DFT results

With r2SCAN, we obtain for trigonal AlInNSb in P3m1, no. 156 a volume of 21.6 Å³ per atom. With MACE-MPA-0 (machine-learned potential), we obtain for orthorhombic IrTiO4 in Cmmm, no. 65 (-2% [001] uniaxial strain) a volume of 11.0 Å³ per atom.